Calculated properties

We ran PBEsol on Rh substituting for Sn (6-fold site) in Pt2Sn3 in P63/mmc (16.7% Rh) and found that its electronic density of states near the Fermi level (within about 0.4 eV) is 0.492 states/eV per atom.
We ran vdW-DF2 on a neutral N vacancy (site 3 of 4) in KCN4HO5 in Cc (24-atom cell) and found that its net spin magnetization integrated over the cell is 1 μB and its max. atomic spin moment m_s is 0.413 μB.
When the C2 Hf1 Ta2 (010) surface in Immm, no. 71 (8.6 Å film) is calculated with vdW-DF3-opt1, the computed bandgap energy is 0.00 eV.
We ran OFR2 on a Cd atom occupying an In lattice site (site 3 of 3) in In3 N2 P1 in Cmc2₁, no. 36 (1 in 12) (remark: doubtful: it includes the strain energy of another functional's geometry) and found that its substitution energy is 1.08 eV.